Computed values

According to LAK with a full core hole on r2SCAN geometries, an O atom (neighbours Ga at 2.05 Å (which has 6 O), Zn at 2.05 Å (5 O), Ga at 2.09 Å (4 O), In at 2.15 Å (5 O); 2.85 Å from the defect) at an O vacancy (charge 0; the missing O was bonded to 2 Ga and 1 Zn; nearest metals Ga at 1.6 Å, Zn at 1.6 Å, Ga at 1.7 Å, Zn at 3.1 Å and In at 3.3 Å) in amorphous-phase InGaZnO₄ (remark: such values missed their lab check; a learned potential made the glass) has a shift of the onset of the O K-edge absorption (relative to the same atom without the defect) of -0.09 eV and a shift of the centroid of the O K-edge absorption (relative to the same atom without the defect) of -0.09 eV.
At the LAK with a full core hole on r2SCAN geometries level, an O atom (of a hydroxyl; neighbours Ga at 1.95 Å (which has 5 O), Ga at 1.96 Å (5 O); H at 0.975 Å; 0.98 Å from the defect) at interstitial H (charge +1; as a hydroxyl; nearest metals Ga at 2.3 Å, Ga at 2.4 Å, Ga at 2.5 Å, Ga at 2.7 Å and Ga at 3.1 Å) in amorphous-phase Ga₂O₃ (remark: such values missed their lab check; a learned potential made the glass) shows a shift of the onset of the O K-edge absorption (relative to the same atom without the defect) of 1.61 eV and a shift of the centroid of the O K-edge absorption (relative to the same atom without the defect) of 1.28 eV.
At the LAK with a full core hole on r2SCAN geometries level, an O atom (neighbours Zn at 1.89 Å (which has 3 O), In at 2.18 Å (5 O), In at 2.27 Å (5 O), In at 2.27 Å (5 O); 2.61 Å from the defect) at an O vacancy (charge +2; the missing O was bonded to 2 In and 2 Zn; nearest metals Zn at 2.3 Å, In at 2.6 Å, Zn at 2.8 Å, In at 2.8 Å and Ga at 3.1 Å) in amorphous phase of In-Ga-Zn-O with 5:1:3 cation stoichiometry (remark: such values missed their lab check; a learned potential made the glass; includes a lasting rearrangement of the glass) shows a shift of the onset of the O K-edge absorption (relative to the same atom without the defect) of 0.00 eV and a shift of the centroid of the O K-edge absorption (relative to the same atom without the defect) of -0.11 eV.
According to LAK with a full core hole on r2SCAN geometries, an O atom (of a hydroxyl; neighbours In at 2.16 Å (which has 6 O), Zn at 2.16 Å (5 O), Zn at 2.18 Å (5 O); H at 0.966 Å; 0.97 Å from the defect) at interstitial H (charge +1; as a hydroxyl; nearest metals Zn at 2.6 Å, Zn at 2.6 Å, In at 2.6 Å, Zn at 2.8 Å and Zn at 2.8 Å) in amorphous phase of In-Ga-Zn-O with 5:1:6 cation stoichiometry (remark: such values missed their lab check; a learned potential made the glass; includes a lasting rearrangement of the glass) has a shift of the onset of the O K-edge absorption (relative to the same atom without the defect) of 1.28 eV and a shift of the centroid of the O K-edge absorption (relative to the same atom without the defect) of 0.83 eV.
At the r2SCAN with half a core hole level, an O atom (neighbours Zn at 1.92 Å (which has 4 O), Zn at 2.08 Å (4 O), In at 2.17 Å (6 O), In at 2.24 Å (5 O); 1.94 Å from the defect) at an O vacancy (charge +2; the missing O was bonded to 2 In and 1 Zn; nearest metals Zn at 2.0 Å, In at 2.3 Å, In at 2.6 Å, Ga at 3.2 Å and Zn at 3.3 Å) in amorphous In-Ga-Zn oxide (In:Ga:Zn = 3:1:2) (remark: such values missed their lab check; a learned potential made the glass) shows a shift of the onset of the O K-edge absorption (relative to the same atom without the defect) of 0.65 eV and a shift of the centroid of the O K-edge absorption (relative to the same atom without the defect) of -0.16 eV.
At the LAK with a full core hole on r2SCAN geometries level, an O atom (neighbours Zn at 1.94 Å (which has 4 O), Zn at 1.98 Å (4 O), Zn at 1.99 Å (5 O), Zn at 2.15 Å (4 O); 3.55 Å from the defect) at an O vacancy (charge 0; the missing O was bonded to 4 Zn; nearest metals Zn at 1.5 Å, Zn at 1.9 Å, Zn at 2.2 Å, Zn at 2.3 Å and Zn at 3.3 Å) in amorphous oxide of In and Zn in the atomic ratio 1:3 (remark: such values missed their lab check; a learned potential made the glass; includes a lasting rearrangement of the glass) shows a shift of the onset of the O K-edge absorption (relative to the same atom without the defect) of -0.17 eV and a shift of the centroid of the O K-edge absorption (relative to the same atom without the defect) of -0.01 eV.
At the r2SCAN with a full core hole level, an O atom (neighbours In at 2.10 Å (which has 5 O), In at 2.12 Å (5 O), In at 2.12 Å (5 O), In at 2.52 Å (6 O); 2.74 Å from the defect) at an O vacancy (charge +2; the missing O was bonded to 3 In and 1 Zn; nearest metals In at 2.3 Å, In at 2.4 Å, In at 2.4 Å, Zn at 2.7 Å and Ga at 3.6 Å) in amorphous phase of In-Ga-Zn-O with 4:1:1 cation stoichiometry (remark: such values missed their lab check; a learned potential made the glass; includes a lasting rearrangement of the glass) shows a shift of the onset of the O K-edge absorption (relative to the same atom without the defect) of -0.21 eV and a shift of the centroid of the O K-edge absorption (relative to the same atom without the defect) of 0.03 eV.
According to r2SCAN with a full core hole, an O atom (neighbours Ga at 1.80 Å (which has 4 O), Zn at 1.91 Å (4 O), Zn at 1.94 Å (4 O); 3.54 Å from the defect) at an O vacancy (charge +2; the missing O was bonded to 1 In and 3 Zn; nearest metals Zn at 1.8 Å, Zn at 2.7 Å, In at 3.1 Å, Zn at 3.5 Å and Ga at 3.6 Å) in amorphous phase of In-Ga-Zn-O with 2:1:2 cation stoichiometry (remark: such values missed their lab check; a learned potential made the glass; includes a lasting rearrangement of the glass) has a shift of the onset of the O K-edge absorption (relative to the same atom without the defect) of -0.67 eV and a shift of the centroid of the O K-edge absorption (relative to the same atom without the defect) of 0.18 eV.
At the r2SCAN with a full core hole level, an O atom (neighbours Zn at 1.85 Å (which has 4 O), In at 2.13 Å (6 O), In at 2.19 Å (6 O); 3.82 Å from the defect) at an O vacancy (charge 0; the missing O was bonded to 4 In; nearest metals In at 1.7 Å, In at 2.2 Å, In at 2.3 Å, In at 2.6 Å and Zn at 3.1 Å) in amorphous In-Zn oxide (In:Zn = 1:1) (remark: such values missed their lab check; a learned potential made the glass; includes a lasting rearrangement of the glass) shows a shift of the onset of the O K-edge absorption (relative to the same atom without the defect) of -0.11 eV and a shift of the centroid of the O K-edge absorption (relative to the same atom without the defect) of 0.34 eV.
At the r2SCAN with half a core hole level, an O atom (of a hydroxyl; neighbours Ga at 1.91 Å (which has 4 O), Zn at 2.00 Å (4 O); H at 0.968 Å; 0.97 Å from the defect) at interstitial H (charge +1; as a hydroxyl; nearest metals Ga at 2.4 Å, Zn at 2.5 Å, Ga at 3.2 Å, In at 3.3 Å and In at 3.6 Å) in amorphous phase of In-Ga-Zn-O with 1:1:2 cation stoichiometry (remark: such values missed their lab check; a learned potential made the glass) shows a shift of the onset of the O K-edge absorption (relative to the same atom without the defect) of 2.54 eV and a shift of the centroid of the O K-edge absorption (relative to the same atom without the defect) of 1.46 eV.
According to r2SCAN with half a core hole, an O atom (of a hydroxyl; neighbours Zn at 1.97 Å (which has 4 O), Zn at 2.02 Å (4 O), In at 2.24 Å (6 O); H at 1.006 Å; 1.01 Å from the defect) at interstitial H (charge +1; as a hydroxyl; nearest metals Zn at 2.2 Å, Ga at 2.4 Å, Zn at 2.4 Å, In at 2.6 Å and In at 2.8 Å) in amorphous phase of In-Ga-Zn-O with 2:1:1 cation stoichiometry (remark: such values missed their lab check; a learned potential made the glass) has a shift of the onset of the O K-edge absorption (relative to the same atom without the defect) of 2.36 eV and a shift of the centroid of the O K-edge absorption (relative to the same atom without the defect) of 1.54 eV.
At the r2SCAN with a full core hole level, an O atom (of a hydroxyl; neighbours In at 2.16 Å (which has 5 O), In at 2.33 Å (5 O), In at 2.34 Å (6 O); H at 0.967 Å; 0.97 Å from the defect) at interstitial H (charge +1; as a hydroxyl; nearest metals In at 2.7 Å, In at 2.7 Å, In at 2.7 Å, In at 2.8 Å and In at 2.9 Å) in amorphous-phase In₂O₃ (remark: such values missed their lab check; a learned potential made the glass) shows a shift of the onset of the O K-edge absorption (relative to the same atom without the defect) of 2.52 eV and a shift of the centroid of the O K-edge absorption (relative to the same atom without the defect) of 0.91 eV.
According to LAK with a full core hole on r2SCAN geometries, an O atom (neighbours Ga at 1.85 Å (which has 4 O), Zn at 2.01 Å (4 O), Zn at 2.04 Å (3 O), Zn at 2.29 Å (4 O); 3.11 Å from the defect) at an O vacancy (charge 0; the missing O was bonded to 1 In and 2 Zn; nearest metals Zn at 1.6 Å, Zn at 1.7 Å, In at 1.9 Å, Zn at 3.0 Å and Zn at 3.0 Å) in amorphous In-Ga-Zn oxide (In:Ga:Zn = 1:3:6) (remark: such values missed their lab check; a learned potential made the glass) has a shift of the onset of the O K-edge absorption (relative to the same atom without the defect) of -0.23 eV and a shift of the centroid of the O K-edge absorption (relative to the same atom without the defect) of -0.06 eV.
At the r2SCAN with a full core hole level, an O atom (neighbours Zn at 1.94 Å (which has 4 O), Zn at 1.95 Å (4 O), Zn at 2.01 Å (4 O), Zn at 2.02 Å (3 O); 2.6 Å from the defect) at an O vacancy (charge 0; the missing O was bonded to 1 In and 3 Zn; nearest metals Zn at 1.5 Å, Zn at 1.7 Å, In at 1.9 Å, Zn at 2.5 Å and Zn at 3.6 Å) in amorphous phase of In-Ga-Zn-O with 1:1:4 cation stoichiometry (remark: such values missed their lab check; a learned potential made the glass) shows a shift of the onset of the O K-edge absorption (relative to the same atom without the defect) of -0.06 eV and a shift of the centroid of the O K-edge absorption (relative to the same atom without the defect) of -0.22 eV.
At the r2SCAN with half a core hole level, an O atom (neighbours Ga at 1.85 Å (which has 4 O), Ga at 1.99 Å (5 O), In at 2.24 Å (6 O), In at 2.47 Å (6 O); 2.54 Å from the defect) at an O vacancy (charge +2; the missing O was bonded to 1 In and 2 Ga; nearest metals Ga at 2.1 Å, In at 2.4 Å, Ga at 2.5 Å, Ga at 3.2 Å and Ga at 3.4 Å) in amorphous phase of In-Ga-Zn-O with 1:2:1 cation stoichiometry (remark: such values missed their lab check; a learned potential made the glass) shows a shift of the onset of the O K-edge absorption (relative to the same atom without the defect) of 0.21 eV and a shift of the centroid of the O K-edge absorption (relative to the same atom without the defect) of 0.03 eV.
At the LAK with a full core hole on r2SCAN geometries level, an O atom (neighbours Zn at 2.00 Å (which has 5 O), In at 2.10 Å (4 O), In at 2.30 Å (5 O), In at 2.31 Å (5 O); 2.6 Å from the defect) at an O vacancy (charge 0; the missing O was bonded to 1 In, 1 Ga and 1 Zn; nearest metals Ga at 1.6 Å, Zn at 1.7 Å, In at 2.3 Å, In at 3.0 Å and Zn at 3.1 Å) in amorphous phase of In-Ga-Zn-O with 4:2:3 cation stoichiometry (remark: such values missed their lab check; a learned potential made the glass) shows a shift of the onset of the O K-edge absorption (relative to the same atom without the defect) of -0.65 eV and a shift of the centroid of the O K-edge absorption (relative to the same atom without the defect) of -0.15 eV.
At the r2SCAN with half a core hole level, an O atom (neighbours In at 2.16 Å (which has 6 O), In at 2.16 Å (6 O), In at 2.22 Å (5 O), In at 2.32 Å (4 O); 3.7 Å from the defect) at an O vacancy (charge 0; the missing O was bonded to 4 In; nearest metals In at 1.7 Å, In at 2.1 Å, In at 2.5 Å, In at 2.6 Å and Ga at 3.8 Å) in amorphous oxide of In and Ga in the atomic ratio 1:1 (remark: such values missed their lab check; a learned potential made the glass; includes a lasting rearrangement of the glass) shows a shift of the onset of the O K-edge absorption (relative to the same atom without the defect) of -0.09 eV and a shift of the centroid of the O K-edge absorption (relative to the same atom without the defect) of -0.02 eV.
At the r2SCAN with half a core hole level, an O atom (of a hydroxyl; neighbours In at 2.13 Å (which has 6 O), In at 2.18 Å (6 O), In at 2.25 Å (6 O); H at 0.975 Å; 0.98 Å from the defect) at interstitial H (charge +1; as a hydroxyl; nearest metals In at 2.4 Å, In at 2.5 Å, In at 2.6 Å, Ga at 3.1 Å and In at 3.1 Å) in amorphous phase of In-Ga-Zn-O with 3:1:1 cation stoichiometry (remark: such values missed their lab check; a learned potential made the glass) shows a shift of the onset of the O K-edge absorption (relative to the same atom without the defect) of 2.67 eV and a shift of the centroid of the O K-edge absorption (relative to the same atom without the defect) of 1.53 eV.
At the r2SCAN with half a core hole level, an O atom (of a hydroxyl; neighbours Zn at 2.13 Å (which has 5 O), In at 2.20 Å (6 O), In at 2.28 Å (5 O); H at 1.003 Å; 1.0 Å from the defect) at interstitial H (charge +1; as a hydroxyl; nearest metals Zn at 2.4 Å, In at 2.6 Å, Ga at 2.6 Å, In at 2.7 Å and In at 2.8 Å) in amorphous In-Ga-Zn oxide (In:Ga:Zn = 10:1:1) (remark: such values missed their lab check; a learned potential made the glass) shows a shift of the onset of the O K-edge absorption (relative to the same atom without the defect) of 1.71 eV and a shift of the centroid of the O K-edge absorption (relative to the same atom without the defect) of 1.40 eV.